compound & symmetry & theory & average distance from the Ba site to its 16 nearest neighbors [angstrom] \\
\hline
BaCu$_{2}$Sn$_{2}$ & C2/m, no. 12 & DFT (r2SCAN) & 3.667 \\